Crystal & Symmetry & Case & Method & Remark & Result \\
\hline
two-atom system of uncharged La and Tl in free space & - & lowest electronic state found, head-on collision, by centre-of-mass energy & scalar-relativistic LDA & not checked against measurements & turning-point distance for a collision energy of 300 eV 1.043 Å; turning-point distance for a collision energy of 1000 eV 0.785 Å; turning-point distance for a collision energy of 3000 eV 0.579 Å \\
clean (110) surface of tungsten & - & Al atom (in AlCl; bonded to Cl, and to 4 W of the surface) of reacted AlCl3 (split into AlCl (on W) and 2 × Cl (on W)), coverage 0.88 per nm² & RPBE ΔSCF on r²SCAN+rVV10 geometries & not checked against measurements; other products may be lower & Al 2p3/2 chemical shift from aluminum bonded to 3 Cl in the free AlCl3 molecule, vacuum-referenced by adding the adsorbate-free surface's work function -5.19 eV \\
the fcc Cu(111) / D022 Al3Ti(112) junction & - & listed from the bottom up, matched at 15:3 surface cells, strained by up to 2.2%, each crystal's close-packed rows turned from the last one's by 11° & LAK + Landauer transport & the same calculation in r2SCAN missed its lab check on sharp joins of pure metals; an idealized interface & RA 1.33 fΩ m²; R̄ (incident from bottom Cu) 67.5 %; mean interface reflection probability for electrons from the upper Al3Ti 29.0 %; Landauer–Büttiker conductance per unit area 0.3630 ×10¹⁵ S/m² \\
SiO2(101) surface (α-cristobalite) bearing 4.9 OH/nm² as single silanols & - & reaction O-TaCl4* + SiH4 → O-TaHCl3* + SiH3Cl (ligand swap with a co-reactant; following O-H* + TaCl5 → O-TaCl4* + HCl; the grafted Ta is bonded to one O and one OH of the surface), 1.63 nm² cell & transition-state theory on r²SCAN+rVV10 & not checked against measurements & lg(r/s⁻¹) per free surface site, gas → TS, 1 Torr, 100 °C -7.9; lg(r/s⁻¹) per free surface site, gas → TS, 1 Torr, 200 °C -5.5; lg(r/s⁻¹) per free surface site, gas → TS, 1 Torr, 300 °C -4.0; lg(r/s⁻¹) per free surface site, gas → TS, 1 Torr, 400 °C -2.8; log10 of the rate constant in s⁻¹ from the adsorbed state at 100 °C -2.2; log10 of the rate constant in s⁻¹ from the adsorbed state at 200 °C 0.8 \\
Li2BaMg2Si2 & R-3m & r2SCAN structure & r²SCAN with spin–orbit coupling + Boltzmann transport with a constant mean free path & the same calculation in r2SCAN missed its lab check; its Fermi surface is small, so slight doping could change this greatly; it has a gap, or nearly one, in some functional, so may be no metal & apparent Hall density at T = 295 K based on the magnitude of the average R_H 0.0899 ×10²² cm⁻³; carrier Hall mobility normalised to a mean free path of 1 nm at 295 K 2.40 cm²/Vs \\
α-alumina & R-3c, rhombohedral & H interstitial, net spin 1 μB at charge 0 and 0 μB at charge -1 & HISS + one-dimensional multiphonon theory with HSE06 coupling & one charge is never the lowest (negative U); such values missed their lab check badly, and real capture can be far faster & direct multiphonon electron capture cross-section at room temperature, charge state 0 1.6e-15 cm² \\
NH2* + O* → NH* + OH* on Al-terminated RuAl(100) & - & - & r²SCAN+rVV10//rev-vdW-DF2 & not checked against measurements & surface reaction energy ΔE, each adsorbate in its own cell 0.52 eV \\
cyclo[C(CH2CH3)(SiH2)CHCHCHCH](ads) → cyclo[C(CH2CH3)(SiH)CHCHCHCH](ads) + H(ads) over Si-terminated NiSi2 (111) & - & - & rev-vdW-DF2 & - & r(Si···H) of the scissile bond in the transition structure 1.59 Å; TS imaginary mode frequency with a frozen slab (absolute value) 147 cm^-1; q_ads(TS), net Bader charge -1.00 e; change in forward activation energy on including zero-point energy -0.07 eV \\